| compound | space group | system | method | remark | result |
|---|---|---|---|---|---|
| POF<sub>3</sub> on Rh(111) | - | - | detailed balance with unit sticking on r2SCAN+rVV10//rev-vdW-DF2 | the same calculation in rev-vdW-DF2 missed its lab check on binding energies; some starts fell apart, so it may be short-lived; the slab's lower magnetic state isn't used | log10 of the desorption rate constant in s⁻¹ (200 °C) 9.8; log10 of the desorption rate constant in s⁻¹ (300 °C) 10.9; log10 of the desorption rate constant in s⁻¹ (400 °C) 11.7 |
| O_i defect in amorphous In-Ga-Zn oxide, cation ratio In:Ga:Zn = 2:1:2 | - | site hosting a peroxide anion at net defect charge 0, cation–O distances 2.05 Å (Ga) and 2.24 Å (In) for one atom, 1.91 Å (Ga) and 2.21 Å (In) for the other | r2SCAN | a learned potential made the glass; not checked against measurements, and a related check on crystals missed; one site in one model | transition level above valence band (0/-2) 0.78 eV |
| third intermediate in the aqueous cleavage of the Ge-Ge bond of GeH(OH)2-GeH3 (a cluster model of germanium) by F⁻ | - | 3 further explicit waters, etchant at 1 mol/L, associative path; at this point: with the bond broken and a new group on the center | ωB97M-V/SMD//B3LYP-D4 | - | intrinsic atomic orbital charge on the central Ge 1.51 e; intrinsic atomic orbital charge on the leaving Ge -0.38 e; Ge-F Wiberg bond order (new bond) 0.48 |
| SrZnSb2 | Pnma | r2SCAN structure, axes b < c < a | HSE06 + Boltzmann transport with a constant relaxation time | the same calculation in r2SCAN missed its lab check on Hall coefficients for a constant mean free path; without dispersion, so weakly bound layers or chains may lie too far apart; its Fermi surface is small, so slight doping could change this greatly | ordinary weak-field Hall coefficient at 295 K (negative if electron-like) (field along a) 1260 ×10⁻¹⁰ m³/C; ordinary weak-field Hall coefficient at 295 K (negative if electron-like) (field along b) -255 ×10⁻¹⁰ m³/C; ordinary weak-field Hall coefficient at 295 K (negative if electron-like) (field along c) -96.4 ×10⁻¹⁰ m³/C; ordinary weak-field Hall coefficient at 295 K (negative if electron-like) (averaged over directions) 303 ×10⁻¹⁰ m³/C |
| clean TiN(100) | - | reaction [C5H7O2]* + Ru(dmbd)(CO)3 → [C5H7O2]Ru(dmbd)(CO)2* + CO (Ru(dmbd)(CO)3 = tricarbonyl(2,3-dimethylbutadiene)ruthenium) at a full inhibitor layer of acetylacetone (enol) (bound by Hacac → C5H7O2* + ½ H2; 3.4 per nm²), lateral cell area: 1.78 nm² | r2SCAN+rVV10 | not checked against measurements; from a constrained structure, not a true saddle; its electronic state is in doubt | activation barrier (from the adsorbed state) 5.35 eV |
| CoSi<sub>2</sub> | Fm-3m, no. 225 | CaF2 prototype, tensile axis ∥ [100], all other σ<sub>ij</sub> = 0 | RPBE | past the first instability in r2SCAN | true tensile stress (at 30% tensile strain) 25.9 GPa; true tensile stress (at 32.5% tensile strain) 27.8 GPa; true tensile stress (at 35% tensile strain) 29.5 GPa; true tensile stress (at 37.5% tensile strain) 30.8 GPa; true tensile stress (at 40% tensile strain) 31.9 GPa; true tensile stress (at 42.5% tensile strain) 32.8 GPa |
| process PbF<sub>3</sub>(g) + e⁻ → PbF<sub>2</sub>(g) + F⁺(g) + 2e⁻ | - | - | PBE0-D3(BJ)//ωB97X-D3(BJ) | not checked against measurements | thermochemical threshold energy at 0 K 18.90 eV |
| F-covered Si(100)-p(2×1) with all dimers doubly occupied (one F per dimer Si) | - | surface Si atom (bonded to F and 2 Si, and to C of the adsorbate; 1.4 Å below the adsorbate-free surface's top heavy atom) beside reacted CoCp(CO)2 (inserted into a surface Si-Si bond), at a coverage of 0.85/nm² | r2SCAN ΔSCF on r2SCAN+rVV10 geometries | its lab check passed, but had no case like this; other products may be lower | core-level Si 2p3/2 binding energy (from the vacuum level of the adsorbate-free surface, calibrated to one measured line) 106.62 eV; core-level Si 2p3/2 binding-energy shift (relative to the substrate's own line) 1.08 eV; initial-state part of the Si 2p3/2 shift (relative to the substrate's own line) 0.50 eV; final-state (screening) part of the Si 2p3/2 shift (relative to the substrate's own line) 0.58 eV |
| the gas-phase ion-pair formation e⁻ + Ir(acac)(cod) → Ir(cod)⁺ + acac⁻ + e⁻ | - | acac: acetylacetonato, cod: 1,5-cyclooctadiene | r2SCAN-D4//ωB97X-D3(BJ) | not checked against measurements | thermochemical threshold energy at 0 K 8.25 eV |
| InGaZnO<sub>4</sub> in the amorphous state | - | O atom (bonded to 2 In, 1 Ga and 1 Zn; 3.02 Å from the defect) at an O vacancy holding one H (charge -1; as H on metal; the missing O was bonded to 1 Ga and 3 Zn; nearest metals Zn at 1.8 Å, Zn at 1.9 Å, Zn at 2.0 Å, Ga at 3.0 Å and In at 3.3 Å) | r2SCAN | such values missed their lab check; a learned potential made the glass; it may ionize in a larger cell; metals trap two of the electrons, and in HSE06 such forms are almost never as stable as charge +1 | quadrupole coupling C_Q of ¹⁷O -1.68 MHz; field-gradient asymmetry η 0.35 |
| Cu2HgSnTe4 | No. 121 | geometry optimized at the r²SCAN level | r2SCAN | without dispersion, so weakly bound layers or chains may lie too far apart; its Fermi surface is small, so slight doping could change this greatly; it has a gap, or nearly one, in some functional, so may be no metal | product ρλ of resistivity and mean free path (constant mean free path, along a) 883 ×10⁻¹⁶ Ω m²; product ρλ of resistivity and mean free path (constant mean free path, along c) 953 ×10⁻¹⁶ Ω m²; product ρλ of resistivity and mean free path (constant mean free path, from the conductivity's mean over directions) 905 ×10⁻¹⁶ Ω m² |
| the gas-phase dissociative ionization e⁻ + GaF3(C2H4) → GaF3⁺ + C2H4 + 2 e⁻ | - | - | B2GP-PLYP-D3(BJ)//ωB97X-D3(BJ) | not checked against measurements | thermochemical threshold energy at 0 K 14.77 eV |
| TaN | Fm-3m, no. 225 | randomly placed C atoms on N sites, 5.8 defects per 100 lattice sites, i.e. 12% of the N sublattice | PBEsol | the perfect host distorts too; part may come from the host's own distortion | root-mean-square displacement of the atoms from their lattice sites 0.14 Å; largest principal strain against the perfect crystal at equal volume (in any cell, uncertain by up to 2 points) 2.2 % |
| SiHOC(CF<sub>3</sub>)(CHC(CF<sub>3</sub>)(O))* → SiOC(CF<sub>3</sub>)(CHC(CF<sub>3</sub>)(O))* + H* on Ir(211) | - | - | rev-vdW-DF2 | the saddle has no imaginary mode on a rigid slab; the saddle is mainly another motion than the bond's breaking | Si-H distance in the transition state (breaking bond) 1.52 Å; net Bader charge on the adsorbate in the transition state -0.17 e; zero-point correction to the forward barrier -0.01 eV |
| parallel bilayer of boron phosphide on MoS2 in AbA Bc stacking | - | anion positions in capital letters, lowest plane first, strained to remove the lattice mismatch | HSE06 on r2SCAN+rVV10 geometries | not checked against measurements | valence band maximum relative to the vacuum above (at K) -5.427 eV; share of the valence band maximum on layer 1 from the bottom 2 %; share of the valence band maximum on layer 2 from the bottom 98 %; conduction band minimum relative to the vacuum above (at K) -4.183 eV; share of the conduction band minimum on layer 1 from the bottom 7 %; share of the conduction band minimum on layer 2 from the bottom 93 % |
| amorphous mixed oxide of indium, gallium and zinc in the atomic proportions 1:2:1 | - | Zn atom (bonded to 4 O; 3.98 Å from the defect) at interstitial H (charge +1; as a hydroxyl; nearest metals Zn at 2.5 Å, Zn at 2.5 Å, Zn at 2.5 Å, Ga at 3.2 Å and Ga at 3.2 Å) | LAK on r2SCAN geometries | such values missed their lab check; a learned potential made the glass | quadrupole coupling C_Q of ⁶⁷Zn -19.8 MHz |
| amorphous SiO2 with 4.1 OH per nm² | - | etch step (*O)SiF3 + H2S(g) → *OH + SiF3(SH)(g) (H2S breaking the last Si-O back bond; once the site has reacted with 2 HF), at the Si that starts bonded to F at 1.56, F at 1.57, F at 1.57 and O at 1.60 Å, whose 1.60 Å bond breaks, 1.45 nm² cell | transition-state theory on rev-vdW-DF2//r2SCAN+rVV10 | r2SCAN+rVV10 missed its lab check on barriers; one patch of a glass that a learned potential made; one site of one small amorphous model; the surface is metastable, as it has a lower form | log10 of the rate of crossing the barrier in s⁻¹ (from the gas at 1 Torr, per free site, 25 °C) -15.2; log10 of the rate of crossing the barrier in s⁻¹ (from the gas at 1 Torr, per free site, 250 °C) -7.9; log10 of the rate of crossing the barrier in s⁻¹ (from the gas at 1 Torr, per free site, 600 °C) -3.8; log10 of the rate constant of crossing the barrier in s⁻¹ (from the adsorbed state, 25 °C) -11.6; log10 of the rate constant of crossing the barrier in s⁻¹ (from the adsorbed state, 250 °C) -1.8; log10 of the rate constant of crossing the barrier in s⁻¹ (from the adsorbed state, 600 °C) 3.4 |
| Ar + Zn system (two neutral atoms in free space) | - | ΔE = E<sub>pair</sub> − ΣE_atom, lowest electronic state identified | scalar-relativistic Hartree-Fock | not checked against measurements | interaction energy (1.1 Å apart) 56.47 eV; interaction energy (1.2 Å apart) 38.69 eV; interaction energy (1.3 Å apart) 26.62 eV; interaction energy (1.4 Å apart) 18.45 eV; interaction energy (1.5 Å apart) 12.93 eV; interaction energy (1.6 Å apart) 9.213 eV |
| rutile TiO<sub>2</sub> with 1 Ti replaced by Al and 1 by Sb in a supercell of 16 formula units | - | lowest arrangement found, stress-free, space group Fmm2, the ideal rutile cell's axes a ≤ b | LDA | not checked against measurements | lattice constant a 4.549 Å; lattice constant b 4.549 Å; lattice constant c 2.925 Å; volume per formula unit 30.27 Å³; largest deviation of a cell angle from 90° 0.1 degrees |
| ZrN | Fm-3m, no. 225 | free-standing 0.63 nm diameter [100] nanowire, 12 atoms/cell, cell formula Zr<sub>6</sub>N<sub>6</sub> | r2SCAN | - | share of the bulk's bonds lost in the ideal cut (bonds of up to 2.75 Å) 28 %; share of undercoordinated atoms in the ideal cut 100 % |
| zinc-blende Ge<sub>0.5</sub>Si<sub>0.5</sub> | F-43m, no. 216 | Ag<sub>i</sub> center | HSE06 | a lower state may be missing; this method missed its lab check | highest stable charge 1 e; lowest stable charge 0.00 e |
| NH<sub>2</sub>/NH-terminated β-Si<sub>3</sub>N<sub>4</sub>(0001) (6.0 NH<sub>2</sub> nm⁻², 6.0 NH nm⁻²) | - | reaction Hf-N-H* + AlMe3 → Hf-N-AlMe2* + CH4 (next cycle's ligand exchange; following N-H* + HfCl4 → N-HfCl3* + HCl and then N-HfCl3* + NH3 → N-HfCl2(NH2)* + HCl and then N-HfCl2(NH2)* + NH3 → N-HfCl(NH2)2* + HCl and then N-HfCl(NH2)2* + NH3 → N-Hf(NH2)3* + HCl; the grafted Hf is bonded to one N and two NH2 of the surface), 1.50 nm² slab cell | HSE06-D3(BJ)//r2SCAN+rVV10 | r2SCAN+rVV10 missed its lab check on barriers | activation barrier (from the adsorbed state) 1.35 eV; transition-state energy (relative to the separated reactants) -0.61 eV; reverse barrier (from the adsorbed products) 1.86 eV |
| Hf substituting for one Ni atom at a depth of 1.7 Å in Ni/Si-terminated NiSi(111) | - | hafnium atom shifts off its nominal site on relaxing, crystal axes b < a < c | RPBE on rescaled rev-vdW-DF2 geometries | the same calculation in rev-vdW-DF2 missed its lab check on pure metals; a host atom moved far off its site | substitution energy (Hf taken from solid Hf, Ni returned to ferromagnetic solid Ni) 0.79 eV |
| single Zr atom on freestanding pristine monolayer 1H-MoSe<sub>2</sub> | - | - | RPBE on r2SCAN+rVV10 geometries | the same calculation in r2SCAN+rVV10 missed its lab check | energy relative to the free atom (at the transition state for passing through) -1.41 eV |